GaP, Ga<sub>i</sub><sup>×</sup>, 32-atom cell, P-rich / revPBE (remark: doubtful: it includes the strain energy of another functional's geometry) / defect formation enthalpy ΔH<sub>f</sub> 5.03 eV
trigonal InGa<sub>3</sub>Te<sub>2</sub>Se<sub>2</sub> (P3m1, #156), V<sub>Te</sub><sup>×</sup> (site 1 of 2), 32-atom cell, from the pure elements / r²SCAN+D3(BJ)-ATM (remark: doubtful: it includes the strain energy of another functional's geometry) / defect formation enthalpy ΔH<sub>f</sub> 2.86 eV
trigonal CSi<sub>2</sub> (P3m1, #156), V<sub>C</sub><sup>×</sup> (site 1 of 2), 24-atom cell, C-rich / MACE-MPA-0 (machine-learned potential) (remark: doubtful: the cells may differ in a second way, such as a distortion that only some of them made, so their differences needn't come from the stated change) / defect formation enthalpy ΔH<sub>f</sub> 1.35 eV
filled skutterudite LaOs<sub>4</sub>As<sub>12</sub>, As<sub>i</sub><sup>×</sup>, 34-atom cell, from the pure elements / GGA-PBEsol / defect formation enthalpy ΔH<sub>f</sub> 2.58 eV
rhombohedral Ni<sub>4</sub>AgCuSn<sub>2</sub> (R-3m, #166), Ni<sub>Cu</sub><sup>×</sup>, 32-atom cell, from the pure elements / GGA-PBE (remark: doubtful: it includes the strain energy of another functional's geometry) / defect formation enthalpy ΔH<sub>f</sub> 0.03 eV
orthorhombic LuRu<sub>3</sub>C (Cmmm, #65), Lu<sub>Ru</sub><sup>×</sup> (site 1 of 2), under +2.4% of biaxial strain in the (110) plane (on the ordered crystal's own axes), 30-atom cell, from the pure elements / PET-OMAD-S (machine-learned potential) / defect formation enthalpy ΔH<sub>f</sub> -0.44 eV
CuAu-ordered InGaSb<sub>2</sub>, Ga<sub>Sb</sub><sup>×</sup>, 32-atom cell, from the pure elements / DFT-LDA (remark: doubtful: it includes the strain energy of another functional's geometry) / defect formation enthalpy ΔH<sub>f</sub> 0.89 eV
Hf2ZrSnO8 (Fmm2), neutral Zr-on-Hf antisite, 24-atom cell, from the pure elements / SCAN (remark: doubtful: it includes the strain energy of another functional's geometry) / defect formation enthalpy ΔH<sub>f</sub> 0.15 eV
Sc3InN4 (Pm-3m), neutral N vacancy (next to 6 Sc), 32-atom cell, from the pure elements / PET-OMat-S+D3(BJ) (machine-learned potential) / defect formation enthalpy ΔH<sub>f</sub> 4.29 eV
rhombohedral GaScO<sub>3</sub> (R32, #155), V<sub>Sc</sub><sup>×</sup>, 40-atom cell, from the pure elements / GGA-PBEsol / defect formation enthalpy ΔH<sub>f</sub> 12.88 eV
triclinic Cd<sub>3</sub>Zn<sub>5</sub>S<sub>4</sub>Se<sub>4</sub> (P1, #1), Zn<sub>Cd</sub><sup>×</sup> (site 1 of 3), 32-atom cell, from the pure elements / GGA-PBEsol (remark: doubtful) / defect formation enthalpy ΔH<sub>f</sub> -0.30 eV
tetragonal IrCoNiAl<sub>3</sub> (P4mm, #99), Ir<sub>Co</sub><sup>×</sup>, 24-atom cell, from the pure elements / r²SCAN (remark: doubtful: it includes the strain energy of another functional's geometry) / defect formation enthalpy ΔH<sub>f</sub> -0.90 eV
phenacite-type Ge<sub>3</sub>N<sub>4</sub>, V<sub>Ge</sub><sup>×</sup>, 28-atom cell, N-rich / SevenNet-0+D3(BJ) (machine-learned potential) / defect formation enthalpy ΔH<sub>f</sub> 8.30 eV
trigonal HfZrSe<sub>2</sub>Te<sub>2</sub> (P3m1, #156), H<sub>i</sub><sup>×</sup>, 24-atom cell, from the pure elements / TPSS (remark: doubtful: it includes the strain energy of another functional's geometry) / defect formation enthalpy ΔH<sub>f</sub> 0.69 eV
FePdNi2 (P4/mmm), neutral Ni-on-Pd antisite, 32-atom cell, from the pure elements / MACE-MPA-0 (machine-learned potential) / defect formation enthalpy ΔH<sub>f</sub> 0.00 eV
RuB2 (Pmmn), neutral B-on-Ru antisite, 24-atom cell, Ru-rich / DFT-LDA (remark: doubtful: it includes the strain energy of another functional's geometry) / defect formation enthalpy ΔH<sub>f</sub> 4.85 eV
rhombohedral TlAlSSe (R3m, #160), Al<sub>Se</sub><sup>×</sup>, 28-atom cell, from the pure elements / GGA-PBE (remark: doubtful: it includes the strain energy of another functional's geometry) / defect formation enthalpy ΔH<sub>f</sub> 3.37 eV
trigonal MoTaS<sub>2</sub>Se<sub>2</sub> (P3m1, #156), V<sub>Mo</sub><sup>×</sup>, 24-atom cell, from the pure elements / PBE+D3(BJ) / defect formation enthalpy ΔH<sub>f</sub> 5.50 eV
tetragonal BaHfO<sub>2</sub>S (P4mm, #99), V<sub>Hf</sub><sup>×</sup>, 30-atom cell, from the pure elements / GGA-PBEsol / defect formation enthalpy ΔH<sub>f</sub> 14.19 eV
orthorhombic In<sub>2</sub>Ga<sub>2</sub>P<sub>3</sub>As (Pmm2, #25), As<sub>P</sub><sup>×</sup> (site 2 of 2), 32-atom cell, from the pure elements / GGA-PBEsol / defect formation enthalpy ΔH<sub>f</sub> 0.14 eV
MgZnSiGeO6 (R3), neutral Ge-on-Mg antisite, 40-atom cell, from the pure elements / revPBE / defect formation enthalpy ΔH<sub>f</sub> 5.18 eV
rhombohedral Ti<sub>3</sub>NbCN<sub>3</sub> (R3m, #160), V<sub>C</sub><sup>×</sup>, 32-atom cell, from the pure elements / r²SCAN (remark: doubtful: it includes the strain energy of another functional's geometry) / defect formation enthalpy ΔH<sub>f</sub> 1.17 eV
monoclinic Cu<sub>2</sub>ScAlO<sub>4</sub> (P2/m, #10), V<sub>Al</sub><sup>×</sup>, 32-atom cell, from the pure elements / GGA-PBEsol / defect formation enthalpy ΔH<sub>f</sub> 8.44 eV
rhombohedral TaMo<sub>3</sub> (R-3m, #166), V<sub>Ta</sub><sup>×</sup>, 32-atom cell, Ta-rich / optB88-vdW (remark: doubtful: it includes the strain energy of another functional's geometry) / defect formation enthalpy ΔH<sub>f</sub> 3.40 eV